First-principles data

Cs2AgAu (Fm-3m), share: 50
functional: HSE06 with 50% exact exchange
band gap calculated using HSE06 with 50% Hartree–Fock exchange: 0.33 eV